rev-vdW-DF2 predicts that the reaction (CH3)2NNH2* → CH3N(CH2)NH2* + H* on Rh(111) precovered with 9.9 F per nm² (1.01 nm² cell) (remark: this method missed its lab check on clean surfaces' barriers) has an activation barrier from the adsorbed reactant of 0.40 eV and an energy of the transition state less that on the clean surface, both relative to the gas of -1.69 eV. optB88-vdW//rev-vdW-DF2 predicts that the reaction Ru(cymene)(tmm)* → Ru(cymene)* + tmm* on Ru(0001) precovered with 5.0 O per nm² (1.59 nm² cell, cymene: p-cymene, tmm: trimethylenemethane) (remark: the same calculation in rev-vdW-DF2 missed its lab check on clean surfaces' barriers; the path may rise further; only an estimate, as no saddle converged) has an activation barrier from the adsorbed reactant of 1.37 eV. RPBE//rev-vdW-DF2 predicts that the surface reaction CHCHCH_ads → C$_{2}$H$_{2}$_ads + CH_ads over Ir(100) has an activation barrier from the adsorbed reactant of 0.99 eV. RPBE//rev-vdW-DF2 predicts that H$_{2}$O* → OH* + H* on Mo(110) precovered with 1.7 C$_{6}$H$_{6}$/nm² (1.75 nm² cell) has an activation barrier from the adsorbed reactant of 0.59 eV and a reverse activation barrier from the separately adsorbed products of 1.63 eV.